DFT results

Calculations on Tl substituting for In (site 1 of 2) in Cu2ZnIn2S5 [P1] (1 in 8) with AM05 (remark: doubtful: it includes the strain energy of another functional's geometry) yield a substitution energy E_sub of 1.1 eV.